Computed values

| Crystal | Symmetry | System | Functional | Remark | E_form (EF at midgap) [eV] |
|---|---|---|---|---|---|
| triclinic Ca1 Hf1 O7 Ti2 | P1̄ | antisite Hf on the Ca sublattice, Wyckoff position 2i (0.25, 0.5, 0.5), at the chemical potential limit that most favours the defect | r2SCAN with HSE06 band edges | further charges may be stable | -2.49 |
| Sr3SiO | Pnma | B on Si's site, in the growth that favours it most | r2SCAN+rVV10 with HSE06 band edges | - | 2.46 |